Calculated properties

[r²SCAN+rVV10] Al1 F5 Tl2 in P4/mmm: formation energy = -2.94 eV atom⁻¹
[rev-vdW-DF2] 1T-zirconium diselenide: magnetization M = 0.00 μB/atom
[r2SCAN] tetragonal palladium sulfide: lattice contribution to the thermal conductivity at 300 K, maximized over direction (Boltzmann equation, r2SCAN functional) = 23.61 W m⁻¹ K⁻¹, increase in κ_L from natural abundance to isotopically pure at 300 K in r2SCAN = 9.6 %
[r2SCAN] CaMnO2 in R-3m: formation energy = -2.52 eV atom⁻¹
[HSE06] Te4 Zr1 in P4/mcc: volume per atom = 31.8 Å³/atom
[r²SCAN+rVV10] Ge1 In2 Mg1 N4 in Pmn21: D_calc = 5.89 g/cc, E_hull (compound itself excluded from the hull) = 12 meV atom⁻¹, atomisation energy per atom = 4.25 eV atom⁻¹
[r²SCAN+rVV10] TmPdP in Pnma: formation energy = -1.43 eV atom⁻¹
[r2SCAN] Zn3Ti2O7 in Cmc21, (110) surface: surface formation energy = 1.05 J/m²